Calculated properties

diamond-cubic germanium (Fd-3m, cubic), pair made of a substitutional bismuth atom and a substitutional sulfur atom, at the measured lattice, charge 0, spin 1/2, about Cs symmetry, nucleus: Ge with 3 Ge at 2.43 to 2.45 Å and 1 Bi at 2.72 Å, 6.18 Å from the atom with the most spin | DD-PBE0 on HSE06 geometries (remark: this charge is never the stable one; sensitive to the k-mesh; rough, as it's sensitive to the k-mesh; the isotropic part lacks core polarization) | a_iso(⁷³Ge) -29.1 MHz | anisotropic ⁷³Ge hyperfine coupling constant b (A∥ = a + 2b) -0.77 MHz
rutile germanium(IV) oxide, pair made of a nitrogen substitutional on oxygen and a silicon substitutional on germanium, charge 0, spin 1/2, about C2v symmetry, nucleus: Ge with 6 O at 1.88 to 1.93 Å, 4.41 Å from the atom with the most spin | HSE06 (remark: the isotropic part lacks core polarization) | a_iso(⁷³Ge) 1.16 MHz | anisotropic ⁷³Ge hyperfine coupling constant b (A∥ = a + 2b) 0.03 MHz